DFT results

Formula & Symmetry & Case & experiment & Method & Result \\
\hline
AuBr & #67 & - & - & r2SCAN+rVV10 & theoretical band gap 1.61 eV \\
Cs$_3$Ag$_3$Bi$_2$ & #166 & - & - & DFT (PBE) & density 5.83 g/cm³; energy above competing phases -12 meV/atom; cohesive energy 2.13 eV/atom \\
Li$_2$Cu$_2$O$_3$ & #71 & - & - & r2SCAN meta-GGA & energy of formation -1.28 eV per atom \\
MgIr$_2$O$_6$ & #136 & - & - & r2SCAN meta-GGA & net moment 0.00 μB per atom \\
Ta$_2$WC & #164 & - & - & DFT (PBE) & energy of formation -0.13 eV per atom \\
Rb$_2$TaBr$_6$Cl & #227 & - & - & r2SCAN meta-GGA & energy of formation -1.48 eV per atom \\
Li$_3$VS$_4$ & #121 & - & - & r2SCAN+rVV10 & bulk modulus 34 GPa \\
AgMnO$_2$ & #12 & start: HSE06 & - & DFT (HSE06) & band gap of the HSE06 run from which G0W0 starts 2.37 eV \\
Tl$_2$MnCrCl$_6$ & #14 & - & - & r2SCAN+U & volume 25.4 Å³ per atom \\
VRe$_3$Ru$_2$ & #189 & - & - & r2SCAN meta-GGA & energy of formation -0.01 eV per atom \\
Co$_2$MnF$_6$ & #8 & - & - & r2SCAN+U & energy of formation -2.53 eV per atom \\
CsTlO$_2$ & #61 & - & - & r2SCAN+rVV10 & volume 20.9 Å³ per atom \\
Mn$_4$FeCo$_3$ & #129 & - & - & r2SCAN meta-GGA & density 7.68 g/cm³; cohesive energy 4.18 eV/atom; states at Fermi level 0.16 per eV per atom \\
CuPt-ordered Ga2SbAs & R3m & - & GaAs0.5Sb0.5 (alloy, F-43m): band gap 0.81 eV & HSE06 hybrid DFT & theoretical band gap 0.10 eV \\
Na2Ca2Cu5O10 & C2/m & - & - & r2SCAN meta-GGA & theoretical band gap 0.00 eV \\
Ca$_2$MnFe$_2$O$_8$ & #5 & - & - & r2SCAN meta-GGA & density 4.14 g/cm³; energy above competing phases 17 meV/atom; cohesive energy 5.24 eV/atom \\